Computed values

* Al3Cu2IrZrHf2 in Amm2: DFT-r2SCAN electronic DOS at the Fermi energy 0.65 per eV per atom
* rubidium thallium neptunium bromide RbTl2NpBr6 in P2_1/c: r2SCAN+U formation energy relative to the convex hull 30 meV/atom, theoretical density 5.17 g/cm³